BEEF-vdW (VASP) run on atomic oxygen on the Mo(110) surface following a 5 L O₂ exposure at 300 K finished: incremental adsorption energy per atom for the last O atoms = -3.44 eV, average adsorption energy E_ads per oxygen adatom = -3.77 eV
HSE06 (CP2K, on a learned potential's structure) run on silicon atom jump along Si(0)–Si(II)–O at entry 30 (2.35 Å Si–Si bond, 144° Si–O–Si angle) of a rough interface between Si(001) and SiO₂ finished: formation energy with respect to the atom in crystalline silicon = 5.01 eV
HSE06 (VASP, on a learned potential's structure, mesh: 2) run on Ge jump along Si⁰→Ge→CH₂ (Si³⁺ replaced by Ge, O by CH₂) in SiO₂/Si(110) interface structure G (entry no. 7, r(Si–Si) = 2.42 Å, θ(Si–O–Si) = 128°) strained by +4.0% finished: reaction energy ΔE for the diffusion step = 0.000 eV
BEEF-vdW (VASP, free layers: 2, k points: 12, layers: 4) run on O* on strained V(110) (ε = -3%) finished: adsorption energy of oxygen at a coverage of 1/4 ML = -4.79 eV, oxygen adsorption energy for the coverage step from 1/4 to 1/2 ML = -4.04 eV
HSE06 run on P migration along the Si⁰–Si³⁺–O path at the Si(001)/SiO₂ interface (model A, entry 5, Si–Si = 2.33 Å, Si–O–Si = 131°) finished: reaction energy ΔE for the diffusion step = 2.64 eV
HSE06 + SOC run on C for Si in the film (site 11, with 9 Ti as neighbours) at a contact of amorphous Ti0.62Si0.38 on Si, sample 4 finished: segregation energy relative to the bulk = 0.7 eV, electron barrier height shift = -0.02 eV
MP2 (Psi4) run on molecule with the structural formula F₂(HO)Si-OCF₃ finished: Si-O bond energy = 6.150 eV
HSE06 (VASP, on relaxed structures, arrangements: 3) run on Mg diffusion hop via O-Sn-O, with Sn on the Si⁴⁺ site, in SiO₂/Si(110) interface model A (around site 20, ∠Si-O-Si = 139° and 135°) finished: formation energy with respect to the atom in crystalline silicon = -5.71 eV
r²SCAN (our DFT code, on a learned potential's structure, mesh ang: 32) run on Cu Σ11(113) grain boundary with S at interstitial site 2 and O substituted at the tight site (2-fold supercell) finished: grain boundary segregation energy per defect = -0.33 eV, γGB = -0.13 J/m^2
a tunnelling model on HSE06 + SOC run on In substituting for Si in plane 3 (site 1, 4 Si neighbors) at the a-Ti₀.₃₃Si₀.₆₇/Si interface, sample 2 finished: log₁₀(ρc in Ω·cm²) = -9.14
HSE06 (VASP, on relaxed structures, arrangements: 3, test path: True) run on Si⁰ → Si³⁺ → O diffusion pathway of Ga at the rough Si(001)–SiO₂ boundary (entry 1, Si–Si = 2.35 Å, Si–O–Si = 115°, charge state +1) finished: migration barrier height ΔEm = 1.28 eV
r²SCAN run on Ru (101̄4) GB with N_i (site 1) + O_i (site 3) finished: grain boundary expansion = 0.557 Å, specific resistance = 0.789 fΩ m²
r²SCAN run on Sb substituting for Si in plane 4 (site 1, 4 Si neighbors) at the a-Ni₀.₅₀Si₀.₅₀/Si interface, sample 1 finished: dopant-induced volume change = 7.24 Å^3, energy change remaining after removal of the dopant = 0.0014 eV, absolute value of the volume change that persists after the dopant is removed = 0.067 Å^3
r²SCAN (our DFT code, free layers: 2, k points: 12, layers: 4) run on O adlayer on a monolayer Al film on the Os(0001) substrate finished: adsorption energy E_ads of the O added between 1/2 and 1 ML = -5.03 eV
r²SCAN (our DFT code, on a learned potential's structure) run on Σ13(134) boundary of Rh with P occupying interstitial position 1 finished: specific resistance = 0.507 fΩ m²
r²SCAN (our DFT code) run on oxygen on a monolayer of Co on Rh(111) at -4% strain finished: adsorption energy of oxygen at a coverage of 1/4 ML = -2.92 eV
LDA (CP2K, on a learned potential's structure, mesh ang: 28, transmission mesh ang: 130) run on a (11-21) grain boundary in Ru finished: specific resistance = 0.411 fΩ m²
a tunnelling model on HSE06 + SOC run on In for Ge in plane 1 (site 2, with 2 Ti, 2 Ge and 2 Si as neighbours) at a contact of amorphous Ti0.50(Si,Ge)0.50 on Si0.5Ge0.5, sample 4 finished: log₁₀(ρc in Ω·cm²) = -8.93
the mean of r²SCAN and BEEF-vdW run on O adlayer on a monolayer Ru film on the Tc(0001) substrate finished: adsorption energy of oxygen at a coverage of 1/4 ML = -3.03 eV, work function change at 1/4 ML = 0.56 eV, surface–subsurface layer swap energy with adsorbed O = -0.28 eV atom⁻¹
r²SCAN (VASP, free layers: 2, k points: 12, layers: 5, spin orbit: False) run on atomic oxygen on an Ir monolayer on Os/Ir(111) finished: adsorption energy of oxygen at a coverage of 1/4 ML = -1.60 eV, O–surface stretching frequency at 1/4 ML = 487 cm^-1
r²SCAN (our DFT code, on a learned potential's structure, mesh ang: 32) run on Ru (112̄4) grain boundary with O at interstitial site 2 finished: grain boundary segregation energy per defect = -1.26 eV
a tunnelling model on HSE06 + SOC run on boron dopant replacing germanium at site 3 of atomic plane 2 (coordinated by 1 Ge and 3 Si) at the interface between Si₀.₅Ge₀.₅ and amorphous Ti₀.₃₃(Si,Ge)0.67, sample 1 finished: log₁₀(ρc in Ω·cm²) = -9.38
HSE06 (CP2K, on relaxed structures, mesh: 1) run on F hopping along O-Si⁴⁺-O in amorphous SiO2, model D (around 25: Si-O-Si 117° and 124°) with charge -1 finished: migration barrier height ΔEm = 1.60 eV
r²SCAN (VASP, unrelaxed, k points: 4, spin orbit: False) run on substitutional C on Si site 2 (3 Hf and 3 Si neighbors) in layer 1 of the a-Hf₀.₅₀Si₀.₅₀/Si interface (sample 3) finished: segregation energy relative to the bulk = -0.65 eV, electron barrier height shift = 0.022 eV